GaNaSeTe (space group Cc, no. 9), wavelength: 2090; crystal optics for second-harmonic generation (r2SCAN+rVV10's bands, shifted to HSE06's gap); double refraction for 2090 nm light 0.114; shortest phase-matched second-harmonic wavelength 628 nm